Simulation summary

We ran r²SCAN+rVV10 on La3MgO in Pm-3m, cubic and found that its interband part of Im ε(ω) at a photon energy of 3 eV is 5.5 and its interband part of Im ε(ω) at a photon energy of 5 eV is 3.6.
We ran DFT (r2SCAN) on W7Mo in Im-3m, cubic and found that its interband part of Im ε(ω) at a photon energy of 3 eV is 20 and its interband part of Im ε(ω) at a photon energy of 5 eV is 22.
We ran DFT (r2SCAN) on MnFe3 in P-6m2, hexagonal and found that its interband part of Im ε(ω) at a photon energy of 3 eV is 15 and its interband part of Im ε(ω) at a photon energy of 5 eV is 5.8.
We ran DFT (r2SCAN) on Hf2C in Fd-3m and found that its interband part of Im ε(ω) at a photon energy of 3 eV is 7.5 and its interband part of Im ε(ω) at a photon energy of 5 eV is 8.5.
When CaIrSi in P4/nmm, tetragonal is calculated with DFT (r2SCAN), the interband part of Im ε(ω) at a photon energy of 3 eV is 7.7 and the interband part of Im ε(ω) at a photon energy of 5 eV is 6.6.
When Pu2C3-type diyttrium tricarbide is calculated with DFT (r2SCAN), the interband part of Im ε(ω) at a photon energy of 0.5 eV is 47, the interband part of Im ε(ω) at a photon energy of 0.75 eV is 50, the interband part of Im ε(ω) at a photon energy of 1 eV is 46, the interband part of Im ε(ω) at a photon energy of 1.25 eV is 30, the interband part of Im ε(ω) at a photon energy of 1.5 eV is 30 and the interband part of Im ε(ω) at a photon energy of 2 eV is 9.1.
We ran DFT (r2SCAN) on Sc2ZrCo in Pnma, orthorhombic and found that its interband part of Im ε(ω) at a photon energy of 0.5 eV is 54, its interband part of Im ε(ω) at a photon energy of 0.75 eV is 36, its interband part of Im ε(ω) at a photon energy of 1 eV is 33, its interband part of Im ε(ω) at a photon energy of 1.25 eV is 30, its interband part of Im ε(ω) at a photon energy of 1.5 eV is 27 and its interband part of Im ε(ω) at a photon energy of 2 eV is 23.
When MgPd2Al2 in P-3m1, trigonal is calculated with DFT (r2SCAN), the interband part of Im ε(ω) at a photon energy of 0.5 eV is 22, the interband part of Im ε(ω) at a photon energy of 0.75 eV is 17, the interband part of Im ε(ω) at a photon energy of 1 eV is 22, the interband part of Im ε(ω) at a photon energy of 1.25 eV is 15, the interband part of Im ε(ω) at a photon energy of 1.5 eV is 8.8 and the interband part of Im ε(ω) at a photon energy of 2 eV is 7.8.
We ran DFT (r2SCAN) on Ag4SF2 in P2/m and found that its interband part of Im ε(ω) at a photon energy of 0.5 eV is 13, its interband part of Im ε(ω) at a photon energy of 0.75 eV is 8.0, its interband part of Im ε(ω) at a photon energy of 1 eV is 5.2, its interband part of Im ε(ω) at a photon energy of 1.25 eV is 3.1, its interband part of Im ε(ω) at a photon energy of 1.5 eV is 3.9 and its interband part of Im ε(ω) at a photon energy of 2 eV is 3.5.
We ran r²SCAN+rVV10 on barium titanium selenide (BaTiSe3) in C2221, orthorhombic and found that its interband part of Im ε(ω) at a photon energy of 0.5 eV is 6.7, its interband part of Im ε(ω) at a photon energy of 0.75 eV is 13, its interband part of Im ε(ω) at a photon energy of 1 eV is 4.6, its interband part of Im ε(ω) at a photon energy of 1.25 eV is 2.9, its interband part of Im ε(ω) at a photon energy of 1.5 eV is 4.1 and its interband part of Im ε(ω) at a photon energy of 2 eV is 9.5.
When Hf2PtGe2 in C2/m, monoclinic is calculated with DFT (r2SCAN), the interband part of Im ε(ω) at a photon energy of 0.5 eV is 40, the interband part of Im ε(ω) at a photon energy of 0.75 eV is 40, the interband part of Im ε(ω) at a photon energy of 1 eV is 36, the interband part of Im ε(ω) at a photon energy of 1.25 eV is 26, the interband part of Im ε(ω) at a photon energy of 1.5 eV is 24 and the interband part of Im ε(ω) at a photon energy of 2 eV is 20.
When RbLi2Au2Sb2 in R-3m, rhombohedral is calculated with r²SCAN+rVV10, the interband part of Im ε(ω) at a photon energy of 3 eV is 6.6 and the interband part of Im ε(ω) at a photon energy of 5 eV is 5.7.